r²SCAN gives an O vacancy close to the o-Hf<sub>0.5</sub>Zr<sub>0.5</sub>O<sub>2</sub>(100)/a-SiO<sub>2</sub> heterointerface (5.7 Å into the amorphous SiO2 from interface 1, at a site bonded to 2 Si) (remark: one site in one model; includes a wider rearrangement of the stack; not converged with the cell's size; the same calculation in HSE06 missed its lab check) a defect charge transition energy (+2/0) above the valence band edge of orthorhombic Hf<sub>0.5</sub>Zr<sub>0.5</sub>O<sub>2</sub> of 2.46 eV.